{"formula": "I41md NbP(101) on Immm Sr2PdO3(101)", "xc": "r²SCAN+rVV10", "remark": "this method failed a lab check: work of separation", "work of separation [J/m²]": 0.91}
{"formula": "2D heterostructure PdS₂/PtSeTe", "xc": "r²SCAN+rVV10", "binding energy [meV/Å²]": 15.92, "spacing [Å]": 3.406, "interface dipole [eV]": 0.049}